Computed values

Li$_{2}$MgMn$_{3}$O$_{8}$ [R-3m], neutral Li on the Mn site (LiMn), 28-atom cell | DFT (r2SCAN) | total spin magnetic moment of the cell 12 μB | largest local magnetic moment (spin contribution) 2.898 μB